Within r²SCAN, La5PtAg2 (Pbam) is found to have a volume of 30.0 Å^3/atom.